Computed values

film of Ir (111) on Ti-terminated CaTiO3 (010)
functional: r²SCAN+rVV10 with HSE06 band edges
Schottky barrier height for electrons: 0.911 eV

InP (110) contacted by TaB2 (10-11)
functional: r²SCAN+rVV10 with HSE06 band edges
remark: this method failed a lab check: a barrier's change between two metals on one substrate
Schottky barrier height for electrons: 0.416 eV
Schottky barrier height for holes: 0.966 eV

WO3 (001) contacted by Ir (100)
functional: r²SCAN+rVV10 with HSE06 band edges
remark: this method failed a lab check: a barrier's change between two metals on one substrate
Schottky barrier height for electrons: -0.545 eV
Schottky barrier height for holes: 2.21 eV

Nb2CS2/1L GaS contact
functional: r²SCAN+rVV10 with HSE06 band edges
remark: this method failed a lab check: a barrier's change between two contacts, against spectra
Schottky barrier height for electrons: 1.97 eV
Schottky barrier height for holes: 1.31 eV